Computed values

formula; system; method; remark; Δr_max(O) from the ideal site [Å]
(110) BaTiO3/BaSnO3 perovskite SL; 2 and 2 cation planes in turn, stress-free, space group Pma2; r²SCAN+rVV10; not checked against measurements; 0.08
Zn-doped BaZrO3 perovskite (1 Zn replacing Ba per 8 f.u.); zero-stress equilibrium geometry, P1 symmetry; r²SCAN+rVV10; not checked against measurements; 0.63
C-doped SrHfO3 perovskite (1 C replacing Hf per 8 f.u.); zero-stress equilibrium geometry, P1 symmetry; r²SCAN+rVV10; not checked against measurements; 0.73
perovskite SrHfO3 with 1 Ce for Hf in 8 formula units; stress-free, space group P-1; r²SCAN+rVV10; not checked against measurements; 0.58